compound & symmetry & system & theory & remark & result \\
\hline
Ta₅B₂P & #69 & Co incorporated on the Ta sublattice (4-fold site), 1 in 20 & DFT-r2SCAN & - & near-Fermi-level density of states (DOS, window half-width ≈ 0.4 eV) 0.271 states/eV per atom; spin polarization around the Fermi energy -4.67 %; net spin magnetisation per cell 1.004 μ_B; largest atomic spin magnetic moment 1.069 μ_B \\
CdSnAsSb & Cm & - & vdW-DF3-opt1 & - & near-Fermi-level density of states (DOS, window half-width ≈ 0.4 eV) 0.118 states/eV per atom \\
Co2Te2ClBr & Pmm2 & neutral Te vacancy (site 2 of 2), 24-atom cell & rVV10 & doubtful & near-Fermi-level density of states (DOS, window half-width ≈ 0.4 eV) 0.892 states/eV per atom \\
HfTiAsP & #164 & Pb incorporated on the As sublattice, 1 in 8 & mBEEF & - & near-Fermi-level density of states (DOS, window half-width ≈ 0.4 eV) 0.380 states/eV per atom \\